Within MACE-MPA-0 (machine-learned potential), Ba2 O6 Pb1 Sn1 in P4/mmm is found to have a modulus of rigidity (Hill average) of 65.27 GPa and an E_VRH of 164.3 GPa.